Computed values

Hf2Pt2S3Se5 (P3m1), +2% uniaxial strain along [1-100]
functional: r2SCAN+D3(BJ)
computed lowest direct band-gap energy E_dir: 1.148 eV

Ba3Ag3AlCd2Ge6 (F222)
functional: GGA-PBEsol
electronic DOS in a window of about ±0.4 eV centered on the Fermi energy: 0.270 states/eV per atom

C6H6BrN (P2_1/m), at 6 GPa
functional: r2SCAN+D3(BJ)
remark: without LO-TO splitting
ω_max(Γ): 3247 cm⁻¹

Au2BInS4 (I-4)
functional: optPBE-vdW
ΔH_f: -0.27 eV/atom

C6H4BClF3PO2 (C2/c)
functional: LDA
remark: doubtful: it includes the strain energy of another functional's geometry
ΔH_f: -0.81 eV/atom

AuLa4Pt3 (Pmm2)
functional: LDA+SOC
electronic DOS in a window of about ±0.2 eV centered on the Fermi energy: 0.749 states/eV per atom

Co6Al5Ga3 (Pm), Pm order with 75% unlike pairs
functional: r2SCAN+rVV10
electronic DOS in a window of about ±0.4 eV centered on the Fermi energy: 0.667 states/eV per atom

Fe2PdAl2B2 (Cmmm), -0.8% biaxial strain in the (001) plane
functional: HSE
net magnetization: 0.55 μB/atom